Simulation summary

1. AgHg$_{2}$O$_{2}$(NO$_{3}$) (Pnma): r2SCAN+rVV10 nearest neighbours (N–O) 1.25 Å, nearest neighbours (Hg–O) 2.03 Å, nearest neighbours (Ag–O) 2.22 Å
2. IrIn$_{5}$ (I4/mcm): r2SCAN interband ε2 (0.5 eV) 60, interband ε2 (0.75 eV) 41, interband ε2 (1 eV) 24, interband ε2 (1.25 eV) 21, interband ε2 (1.5 eV) 24, interband ε2 (2 eV) 38
3. VCr$_{2}$Ir$_{5}$ (Immm): r2SCAN nearest neighbours (Cr–Ir) 2.68 Å, nearest neighbours (Ir–Ir) 2.68 Å, nearest neighbours (V–Ir) 2.68 Å
4. CsCdVBr$_{6}$ (C2): HSE06 calculated least direct gap 2.79 eV
5. HfSnSb (P4/nmm): r2SCAN permittivity at 633 nm (ε1) 11, permittivity at 633 nm (ε2) 16
6. K$_{3}$Li$_{2}$AuF$_{9}$ (C2/m): r2SCAN sizes of spin moments (with spin-orbit coupling, Au) 0.40 μB
7. PtAu$_{2}$In$_{6}$ (Immm): r2SCAN plasma frequency 7.24 eV, rms Fermi velocity 12.1 ×10⁵ m/s, resistivity times mean free path 11.7 ×10⁻¹⁶ Ω m², lowest plasma frequency 7.04 eV, highest plasma frequency 7.43 eV, resistivity times mean free path along best axis 11.0 ×10⁻¹⁶ Ω m²
8. LiCo(CO$_{3}$)(PO$_{4}$) (P2$_{1}$): r2SCAN+U distance to the next valence band of its spin 0.06 eV
9. Ce$_{2}$AmN$_{3}$ (Immm): r2SCAN resistivity times mean free path along worst axis 157 ×10⁻¹⁶ Ω m²
10. KLaIn$_{2}$Br$_{6}$ (R3): r2SCAN+rVV10 electrons per atom (filled shells, K 3p) 6.0, band centre from the valence band top (filled shells, K 3p) -12.78 eV, electrons per atom (filled shells, La 5d) 1.6, electrons per atom (filled shells, La 4f) 0.2, band centre from the valence band top (filled shells, La 4f) -1.71 eV, electrons per atom (filled shells, In 5s) 1.9
11. Ag$_{6}$AuIn (P4/mmm): r2SCAN plasma frequency 7.59 eV, rms Fermi velocity 12.2 ×10⁵ m/s, resistivity times mean free path 10.7 ×10⁻¹⁶ Ω m², lowest plasma frequency 7.45 eV, highest plasma frequency 7.65 eV, resistivity times mean free path along best axis 10.5 ×10⁻¹⁶ Ω m²
12. LaY$_{2}$Rh$_{9}$ (R$\bar{3}$m): r2SCAN unscreened plasma energy of free electrons 3.78 eV, least unscreened plasma energy over polarisations 3.30 eV, lowest plasmon 10.03 eV, plasmonic quality −ε1/ε2 at 633 nm 0.45, sunlight absorbed by an opaque piece 32 %, daylight through a 10 nm film 18 %
13. K$_{2}$SrTh$_{2}$Mo$_{6}$O$_{24}$ (P$\bar{1}$): HSE06 calculated least direct gap 4.03 eV, calculated band gap with spin-orbit coupling 4.01 eV, calculated least direct gap with spin-orbit coupling 4.01 eV
14. AgRhSe$_{2}$ (C2/m): r2SCAN mean electron mass 0.23 m_e
15. Cs$_{4}$CaHg$_{3}$F$_{12}$ (Im$\bar{3}$m): HSE06 calculated band gap with spin-orbit coupling 3.10 eV
16. C$_{10}$H$_{18}$AuClCuN$_{4}$O$_{4}$ (C222$_{1}$): HSE06 calculated least direct gap 3.96 eV, calculated band gap with spin-orbit coupling 3.95 eV